Simulation summary

- AgCdGaTe$_3$ in Cm: HSE06 calculated bandgap energy 0.75 eV
- CsPb(HF$_2$)$_3$ in R$\bar{3}$: HSE06 calculated bandgap energy 6.70 eV